crystal	space group	functional	mean distance from Br to its 2 nearest neighbours [Å]	mean distance from Cl to its 2 nearest neighbours [Å]
ordered CsPbBr1.5Cl1.5	Cm, #8	HSE06	3.048	2.929